Ca8Au2Ga [Cm]; r2SCAN; average QTAIM atomic volume of Ca 20.0 Å^3; average QTAIM atomic volume of Au 62.4 Å^3; average QTAIM atomic volume of Ga 66.1 Å^3
Sc3Pt7Si4 [C2/m]; r2SCAN; shear modulus 71.7 GPa; elastic modulus 190 GPa; transverse contraction ratio 0.33; mass density 12 g cm⁻³; K 183 GPa; universal anisotropy index (5G_V/GR + KV/KR − 6) 0.16
Ca2MnPd7P3 [I-4m2]; r2SCAN (remark: metallic, and in good metals electrons carry most of the heat); bulk/shear modulus ratio 2.86; longitudinal wave speed cL 5.04 km s⁻¹; transverse sound velocity 2.46 km s⁻¹; mean acoustic wave velocity 2.77 km s⁻¹; Debye temperature 321 K; lower limit of lattice thermal conductivity 0.84 W m-1 K-1
Ba2OIF [Cmme]; r2SCAN+rVV10; average QTAIM atomic volume of Ba 27.1 Å^3; average QTAIM atomic volume of O 17.0 Å^3; average QTAIM atomic volume of I 52.4 Å^3; average QTAIM atomic volume of F 16.0 Å^3
Hf3Ti4As4 [Immm]; r2SCAN; imaginary part of the interband dielectric function at 0.5 eV 40; imaginary part of the interband dielectric function at 0.75 eV 36; imaginary part of the interband dielectric function at 1 eV 30; imaginary part of the interband dielectric function at 1.25 eV 27; imaginary part of the interband dielectric function at 1.5 eV 26; imaginary part of the interband dielectric function at 2 eV 20
HfTa2AlC2 [P63/mmc]; r2SCAN; imaginary part of the interband dielectric function at 0.5 eV 18; imaginary part of the interband dielectric function at 0.75 eV 20; imaginary part of the interband dielectric function at 1 eV 21; imaginary part of the interband dielectric function at 1.25 eV 21; imaginary part of the interband dielectric function at 1.5 eV 19; imaginary part of the interband dielectric function at 2 eV 21
CaLaNi2In4 [Amm2]; r2SCAN; real permittivity ε′ at 633 nm 1.4; Im(ε) at 633 nm 21
Sc3Ni7P4 [C2/m]; r2SCAN; minimum Ni–P interatomic distance 2.24 angstrom; minimum Sc–P interatomic distance 2.68 angstrom